Q: What does DFT (PBEsol) give for KYHf<sub>2</sub>O<sub>6</sub> (I-42m)?
A: The formation energy per atom is -3.26 eV per atom.

Q: What does DFT (PBE) give for RbYCr<sub>2</sub>O<sub>6</sub> (P4/mmm) (uniaxial strain ∥ [100]: -2.4%)?
A: The cell volume per atom is 11.2 Å^3/atom.

Task: estimate the PBE+U result for Ba<sub>4</sub>CoFe<sub>8</sub>O<sub>17</sub> (C2).
Answer: maximum spin magnetic moment on a single atom 4.280 Bohr magnetons

Task: estimate the SevenNet-l3i5 (machine-learned potential) result for LiGaVS<sub>4</sub> (Imma) (+3% biaxial strain parallel to (100), zero out-of-plane strain).
Answer: E<sub>strain</sub> 13.58 meV per atom and avg. in-plane stress (+ = tension) 3.576 GPa

Task: estimate the DFT (r2SCAN) result for Hf3Zr2TiN6 (C2/m).
Answer: smallest first-neighbour distance of hafnium 2.191 Å and longest center-to-vertex distance in the Hf coordination polyhedron 2.300 Å

Q: What does RPBE give for yttrium dodecaboride (YB<sub>12</sub>) (Fm-3m) (at the lattice parameters of ZrB<sub>12</sub>) (remark: doubtful)?
A: The density of states within about 0.4 eV of the Fermi energy is 0.074 states/eV per atom.

Q: What does optB86b-vdW give for hexagonal diamond silicon (+3% biaxial strain parallel to (0001))?
A: The electron effective mass m* is 0.29 m₀.
As measured, unstrained Si (phase not stated) has an electron mass of 0.19 m_e (light electrons (smaller of two masses)).

Task: estimate the DFT-LDA result for TaSi2C3 (Imm2).
Answer: density of states within about 0.2 eV of the Fermi energy 0.372 states/eV per atom